DFT results

## scission of surface-bound RuCl₂(CO)₂ into surface-bound RuCl₂(CO) and CO on Ru(0001) predosed with I to 4.9 atoms/nm², 1.02 nm² cell
harmonic transition-state theory on rev-vdW-DF2 results
remark: this method missed its lab check on clean surfaces' barriers; the barrier may be too low, as DFT didn't follow the whole path
log10 of the forward rate constant in s⁻¹ (200 °C): 5.8
log10 of the forward rate constant in s⁻¹ (300 °C): 7.0
log10 of the forward rate constant in s⁻¹ (400 °C): 7.8
log10 of the backward rate constant in s⁻¹ (300 °C, per site at unit coverages): -3.5

## CHCHCH(ads) → C₂H₂(ads) + CH(ads) on NiSi₂(111) with Si termination
harmonic transition-state theory on r2SCAN+rVV10//rev-vdW-DF2 results
remark: the same calculation in rev-vdW-DF2 missed its lab check on barriers
log10 of the forward rate constant in s⁻¹ (200 °C): -14.3
log10 of the forward rate constant in s⁻¹ (300 °C): -9.5
log10 of the forward rate constant in s⁻¹ (400 °C): -6.1
log10 of the backward rate constant in s⁻¹ (300 °C, per site at unit coverages): 1.7

## CH₂C(O)CHNCHO* dissociation into OCHNCHCO* and CH₂* on Cu(111)
harmonic transition-state theory on optB88-vdW//rev-vdW-DF2 results
remark: the same calculation in rev-vdW-DF2 missed its lab check on barriers
log10 of the forward rate constant in s⁻¹ (200 °C): -1.0
log10 of the forward rate constant in s⁻¹ (300 °C): 1.6
log10 of the forward rate constant in s⁻¹ (400 °C): 3.4
log10 of the backward rate constant in s⁻¹ (300 °C, per site at unit coverages): 12.0

## elementary step acac* + H₂O* -> Hacac* + OH* on the Mo(110) surface, Hacac: acetylacetone (enol), acac: acetylacetonate
harmonic transition-state theory on optB88-vdW//rev-vdW-DF2 results
remark: the same calculation in rev-vdW-DF2 missed its lab check on barriers
log10 of the forward rate constant in s⁻¹ (200 °C, per site at unit coverages): 10.0
log10 of the forward rate constant in s⁻¹ (300 °C, per site at unit coverages): 10.1
log10 of the forward rate constant in s⁻¹ (400 °C, per site at unit coverages): 10.2
log10 of the backward rate constant in s⁻¹ (300 °C, per site at unit coverages): 11.0

## the reaction SiF(CH3)3* → SiF(CH3)2* + CH3* on Ir(111)
harmonic transition-state theory on RPBE//rev-vdW-DF2 results
remark: the reactant is unbound in this method, so this means little
log10 of the forward rate constant in s⁻¹ (200 °C): -4.0
log10 of the forward rate constant in s⁻¹ (300 °C): -1.4
log10 of the forward rate constant in s⁻¹ (400 °C): 0.4

## elementary step CH₃O* + * → CH₃* + O* on Ni(111)
harmonic transition-state theory on rev-vdW-DF2 results
remark: this method missed its lab check on barriers
log10 of the forward rate constant in s⁻¹ (200 °C): 0.0
log10 of the forward rate constant in s⁻¹ (300 °C): 2.3
log10 of the forward rate constant in s⁻¹ (400 °C): 3.9
log10 of the backward rate constant in s⁻¹ (300 °C, per site at unit coverages): -1.1

## the reaction Rh(acac)(CO)2* + O* → Rh(CO)2* + CH3C(O)2CHC(CH3)O* on Rh(111), acac: acetylacetonate
harmonic transition-state theory on RPBE//rev-vdW-DF2 results
remark: the saddle is only one stage's, and another may be higher; DFT didn't follow the whole path
log10 of the forward rate constant in s⁻¹ (200 °C, per site at unit coverages): -3.8
log10 of the forward rate constant in s⁻¹ (300 °C, per site at unit coverages): -0.8
log10 of the forward rate constant in s⁻¹ (400 °C, per site at unit coverages): 1.3
log10 of the backward rate constant in s⁻¹ (300 °C, per site at unit coverages): 9.3

## MoBr₃_ads → MoBr₂_ads + Br_ads on silicon-terminated tetragonal MoSi₂(112)
harmonic transition-state theory on optB88-vdW//rev-vdW-DF2 results
remark: the same calculation in rev-vdW-DF2 missed its lab check on barriers
log10 of the forward rate constant in s⁻¹ (200 °C): 11.5
log10 of the forward rate constant in s⁻¹ (300 °C): 11.6
log10 of the forward rate constant in s⁻¹ (400 °C): 11.7
log10 of the backward rate constant in s⁻¹ (300 °C, per site at unit coverages): 8.2

## MoOCl₄* + SiH₃* → MoOCl₃* + SiH₃Cl* step on the (110) surface of Mo₃Si with Si termination
harmonic transition-state theory on r2SCAN+rVV10//rev-vdW-DF2 results
remark: the same calculation in rev-vdW-DF2 missed its lab check on barriers; further bonds break past the saddle
log10 of the forward rate constant in s⁻¹ (200 °C, per site at unit coverages): 4.3
log10 of the forward rate constant in s⁻¹ (300 °C, per site at unit coverages): 5.8
log10 of the forward rate constant in s⁻¹ (400 °C, per site at unit coverages): 6.9
log10 of the backward rate constant in s⁻¹ (300 °C, per site at unit coverages): 1.6

## decomposition of surface-bound SiF₃N(CH₃)₂ to surface-bound N(CH₃)₂ and SiF₃ on silicon-terminated C54-TiSi₂(111)
harmonic transition-state theory on RPBE//rev-vdW-DF2 results
remark: the barrier may be too low, as DFT didn't follow the whole path; DFT didn't follow the whole path; the reactant is unbound in this method, so this means little
log10 of the forward rate constant in s⁻¹ (200 °C): 2.1
log10 of the forward rate constant in s⁻¹ (300 °C): 3.7
log10 of the forward rate constant in s⁻¹ (400 °C): 4.9

## reaction Rh(PF₃)₄* → Rh(PF₃)₃* + PF₃* on Si-terminated MnP-type RhSi(011) (axes b < a < c)
harmonic transition-state theory on RPBE//rev-vdW-DF2 results
remark: no saddle, as the path falls straight to the products
log10 of the forward rate constant in s⁻¹ (200 °C): 12.7
log10 of the forward rate constant in s⁻¹ (300 °C): 12.7
log10 of the forward rate constant in s⁻¹ (400 °C): 12.7
log10 of the backward rate constant in s⁻¹ (300 °C, per site at unit coverages): -8.8

## dissociation of SiClOCH(CH₂N(CH₃)₂)(CH₃)* into SiOCH(CH₂N(CH₃)₂)(CH₃)* and Cl* on Ni/Si-terminated NiSi(111)
harmonic transition-state theory on r2SCAN+rVV10//rev-vdW-DF2 results
remark: the same calculation in rev-vdW-DF2 missed its lab check on barriers
log10 of the forward rate constant in s⁻¹ (200 °C): 8.3
log10 of the forward rate constant in s⁻¹ (300 °C): 9.1
log10 of the forward rate constant in s⁻¹ (400 °C): 9.6
log10 of the backward rate constant in s⁻¹ (300 °C, per site at unit coverages): 1.0

## decomposition of surface-bound Co(CO) to Co* and CO* on Al/Co-terminated CoAl (110)
harmonic transition-state theory on r2SCAN+rVV10//rev-vdW-DF2 results
remark: the same calculation in rev-vdW-DF2 missed its lab check on barriers; the energy of spin polarization is rev-vdW-DF2's; the program warned about an electronic state; the slab's lower magnetic state isn't used
log10 of the forward rate constant in s⁻¹ (200 °C): 11.7
log10 of the forward rate constant in s⁻¹ (300 °C): 11.8
log10 of the forward rate constant in s⁻¹ (400 °C): 11.9
log10 of the backward rate constant in s⁻¹ (300 °C, per site at unit coverages): 7.6

## elementary step CHCCHCHC* → CCHCHC* + CH* on θ-CuAl₂(001) with Al termination
harmonic transition-state theory on r2SCAN+rVV10//rev-vdW-DF2 results
remark: the same calculation in rev-vdW-DF2 missed its lab check on barriers; the surface itself rearranges
log10 of the forward rate constant in s⁻¹ (200 °C): -4.1
log10 of the forward rate constant in s⁻¹ (300 °C): -1.1
log10 of the forward rate constant in s⁻¹ (400 °C): 1.0
log10 of the backward rate constant in s⁻¹ (300 °C, per site at unit coverages): 2.7

## Al(CH₃)₃Cl* dissociation to Al(CH₃)₃* + Cl* on the NiAl(110) surface exposing both Al and Ni
harmonic transition-state theory on RPBE//rev-vdW-DF2 results
remark: only an estimate, as no saddle converged
log10 of the forward rate constant in s⁻¹ (200 °C): 11.8
log10 of the forward rate constant in s⁻¹ (300 °C): 12.0
log10 of the forward rate constant in s⁻¹ (400 °C): 12.2
log10 of the backward rate constant in s⁻¹ (300 °C, per site at unit coverages): 13.1

## process MoO₂(NH₂)Br(a) → MoO₂(HBr)(NH)(a) on a β-Mo₂N(001) slab terminated by Mo/N
harmonic transition-state theory on r2SCAN+rVV10//rev-vdW-DF2 results
remark: the same calculation in rev-vdW-DF2 missed its lab check on barriers; the program warned about an electronic state; only an estimate, as no saddle converged
log10 of the forward rate constant in s⁻¹ (200 °C): -15.3
log10 of the forward rate constant in s⁻¹ (300 °C): -10.0
log10 of the forward rate constant in s⁻¹ (400 °C): -6.2
log10 of the backward rate constant in s⁻¹ (300 °C): 13.1

## the reaction NiCp2* + H* → Ni(Cp)* + CpH* on Ni-terminated δ-Ni2Si(100) (axes b < a < c)
harmonic transition-state theory on optB88-vdW//rev-vdW-DF2 results
remark: the same calculation in rev-vdW-DF2 missed its lab check on barriers; the path may rise further; only an estimate, as no saddle converged
log10 of the forward rate constant in s⁻¹ (200 °C, per site at unit coverages): 1.8
log10 of the forward rate constant in s⁻¹ (300 °C, per site at unit coverages): 3.9
log10 of the forward rate constant in s⁻¹ (400 °C, per site at unit coverages): 5.4
log10 of the backward rate constant in s⁻¹ (300 °C, per site at unit coverages): -18.6

## the reaction NH3* + Cl* → NH2* + HCl* on Hf/N-terminated HfN(100)
harmonic transition-state theory on optB88-vdW//rev-vdW-DF2 results
remark: the same calculation in rev-vdW-DF2 missed its lab check on barriers; the program warned about an electronic state; freeing the products takes more than this barrier; a lower minimum lies just before the saddle; a reactant or product has no intact minimum
log10 of the forward rate constant in s⁻¹ (200 °C, per site at unit coverages): -7.5
log10 of the forward rate constant in s⁻¹ (300 °C, per site at unit coverages): -4.1
log10 of the forward rate constant in s⁻¹ (400 °C, per site at unit coverages): -1.6

## elementary step CF₂O* + * → CF₂* + O* on W(110)
harmonic transition-state theory on rev-vdW-DF2 results
remark: this method missed its lab check on barriers
log10 of the forward rate constant in s⁻¹ (200 °C): 12.7
log10 of the forward rate constant in s⁻¹ (300 °C): 12.7
log10 of the forward rate constant in s⁻¹ (400 °C): 12.8
log10 of the backward rate constant in s⁻¹ (300 °C, per site at unit coverages): 1.4
log10 of the reaction probability per collision from the gas (300 °C): 0.0

## the reaction ScCl* + H* → Sc* + HCl* on Sc/Si-terminated ScSi(010) (axes c < a < b)
harmonic transition-state theory on RPBE//rev-vdW-DF2 results
remark: the program warned about an electronic state; freeing the products takes more than this barrier; probably too high; only an estimate, as no saddle converged; a reactant or product has no intact minimum
log10 of the forward rate constant in s⁻¹ (200 °C, per site at unit coverages): -16.9
log10 of the forward rate constant in s⁻¹ (300 °C, per site at unit coverages): -11.4
log10 of the forward rate constant in s⁻¹ (400 °C, per site at unit coverages): -7.5